First-principles data

| Formula | Symmetry | Method | Nearest-neighbour Ta–O distance [Å] | Nearest-neighbour Li–O distance [Å] | Nearest-neighbour Sr–O distance [Å] |
|---|---|---|---|---|---|
| Li2SrTa2O7 | Cmcm | DFT (r2SCAN) | 1.86 | 2.01 | 2.53 |